{"compound": "aqueous GaF2(H2O)-OGa(OH)2(H2O) + H2O2 reaction (Ga–O cleaved, etchant O–O bond preserved, Ga2O3 cluster model)", "system": "pathway with the entering group first bound to the metal, at 1 M etchant with 3 more explicit waters", "method": "LC-ωPBE-D3(BJ)/SMD//B3LYP-D4", "remark": "this method missed its lab check; the metal has fewer neighbors than in many solids, so may react far more easily than its film; the metal may hold too few waters; ωB97M-V's barriers on metals are below measured ones; forms with a further bridge, which can be much lower, were left out", "ΔG‡ at 25 °C (maximum rise in G from the reactants or any prior minimum) [kJ/mol]": 50.2, "log10 k (Eyring, per bond, k in s⁻¹, 25 °C, 1 M etchant)": 4.0}
{"compound": "reaction of aqueous HF with SiH2(SiH3)-H (a cluster model of silicon) that breaks the Si-H bond", "system": "3 extra explicit H2O, [etchant] = 1 M, direct route, no adduct", "method": "DLPNO-CCSD(T)/CBS//B3LYP-D4 plus ωB97M-V/SMD solvation", "remark": "this method missed its lab check", "ΔG‡ at 25 °C (maximum rise in G from the reactants or any prior minimum) [kJ/mol]": 102.4, "log10 k (Eyring, per bond, k in s⁻¹, 25 °C, 1 M etchant)": -5.2}
{"compound": "the aqueous cleavage of the Si-N bond of Si(NH2)-NH at a corner of the cage Si4(NH)6, whose other corners bear H (a cluster model of silicon nitride) by HF", "system": "3 further explicit waters, etchant at 1 mol/L, direct path with no adduct", "method": "r2SCAN-D4/SMD//B3LYP-D4", "remark": "this method missed its lab check; ωB97M-V's Si-N barriers are far below those from measured etch rates", "ΔG‡ at 25 °C (maximum rise in G from the reactants or any prior minimum) [kJ/mol]": 9.3, "log10 k (Eyring, per bond, k in s⁻¹, 25 °C, 1 M etchant)": 11.2}
{"compound": "aqueous reaction of water with Si(NH2)3-NHSiH3 (a model cluster for silicon nitride) that breaks the Si–N bond with the help of H2PO4⁻", "system": "plus 3 explicit H2O, etchant conc. 1 M, proceeding associatively on a path other than the lowest found", "method": "ωB97M-V/C-PCM//B3LYP-D4", "remark": "this method missed its lab check; ωB97M-V's Si-N barriers are far below those from measured etch rates", "ΔG‡ at 25 °C (maximum rise in G from the reactants or any prior minimum) [kJ/mol]": 59.8}
{"compound": "cleavage of the Ge–Si bond by HF in water for the GeH(SiH3)2-SiH3 cluster model of SiGe", "system": "3 extra explicit H2O, [etchant] = 1 M, direct route, no adduct", "method": "ωB97M-V/C-PCM//B3LYP-D4", "remark": "this method missed its lab check; ωB97M-V's barriers for Ge and SiGe are far above those from measured etch rates", "ΔG‡ at 25 °C (maximum rise in G from the reactants or any prior minimum) [kJ/mol]": 198.6, "log10 k (Eyring, per bond, k in s⁻¹, 25 °C, 1 M etchant)": -22.0}
{"compound": "aqueous-phase rupture of the Si–O linkage in Si(OH)2F-OSiH3, a cluster mimicking SiO2, by HF2⁻ in the presence of NH4⁺", "system": "3 additional explicit water molecules, 1 M preassociated etchant, associative pathway", "method": "LC-ωPBE-D3(BJ)/SMD//B3LYP-D4", "remark": "this method missed its lab check", "ΔG‡ at 25 °C (maximum rise in G from the reactants or any prior minimum) [kJ/mol]": 47.4, "log10 of the reaction rate per bond in 1/s from the Eyring equation at 25 °C with the preassociated etchant complex at 1 M": 4.5}
{"compound": "the aqueous oxidation of the Si-Ge bond of Si(OSiH3)(GeH3)2-GeH3 (a cluster model of SiGe under its native oxide) by peracetic acid", "system": "3 further explicit waters, etchant at 1 mol/L, an alternative to the lowest path found, multistep oxidation", "method": "LC-ωPBE-D3(BJ)/SMD//B3LYP-D4", "remark": "this method missed its lab check; ωB97M-V's barriers for Ge and SiGe are far above those from measured etch rates", "ΔG‡ at 25 °C (maximum rise in G from the reactants or any prior minimum) [kJ/mol]": 115.5}
{"compound": "aqueous hydrolysis of the germanium model compound GeH2(OH)-GeH3 at the Ge-Ge bond", "system": "+3 explicit H2O, pure H2O, direct, no adduct", "method": "ωB97M-V/C-PCM//B3LYP-D4", "remark": "this method missed its lab check; ωB97M-V's barriers for Ge and SiGe are far above those from measured etch rates", "ΔG‡ at 25 °C (maximum rise in G from the reactants or any prior minimum) [kJ/mol]": 151.6, "log10 of the pseudo-first-order Eyring rate constant per bond in s⁻¹ at 25 °C in pure water": -13.8}
{"compound": "breaking of the Ge-Si bond in a cluster model of SiGe, Ge(SiH3)(OH)2-SiH3, on reaction with H2F3⁻ in the aqueous phase", "system": "plus 3 explicit H2O, etchant conc. 1 M, proceeding associatively on a path other than the lowest found", "method": "PBE0-D3(BJ)/SMD//B3LYP-D4", "remark": "this method missed its lab check; ωB97M-V's barriers for Ge and SiGe are far above those from measured etch rates", "ΔG‡ at 25 °C (maximum rise in G from the reactants or any prior minimum) [kJ/mol]": 141.0}
{"compound": "cleavage of the Ge–Sn bond by HF in water for the GeH2(OH)-SnH3 cluster model of GeSn", "system": "3 additional explicit water molecules, 1 M etchant, associative mechanism", "method": "LC-ωPBE-D3(BJ)/SMD//B3LYP-D4", "remark": "this method missed its lab check", "ΔG‡ at 25 °C (maximum rise in G from the reactants or any prior minimum) [kJ/mol]": 125.3, "log10 k (Eyring, per bond, k in s⁻¹, 25 °C, 1 M etchant)": -9.2}
{"compound": "splitting of the Ge–Ge bond of the SiGe model cluster Ge(GeH3)(SiH3)(OH)-GeH3 in water with OH⁻ as the etching species", "system": "3 additional explicit water molecules, 1 M etchant, associative mechanism", "method": "ωB97M-V/C-PCM//B3LYP-D4", "remark": "this method missed its lab check; ωB97M-V's barriers for Ge and SiGe are far above those from measured etch rates", "ΔG‡ at 25 °C (maximum rise in G from the reactants or any prior minimum) [kJ/mol]": 75.2, "log10 k (Eyring, per bond, k in s⁻¹, 25 °C, 1 M etchant)": -0.4}
{"compound": "oxidative attack of H2O2 on the Si–Si bond of Si(OH)3–SiH3 (a cluster representing silicon) in water", "system": "3 additional explicit water molecules, 1 M etchant, stepwise oxidation", "method": "r2SCAN-D4/SMD//B3LYP-D4", "remark": "this method missed its lab check", "ΔG‡ at 25 °C (maximum rise in G from the reactants or any prior minimum) [kJ/mol]": 57.4, "log10 k (Eyring, per bond, k in s⁻¹, 25 °C, 1 M etchant)": 2.7}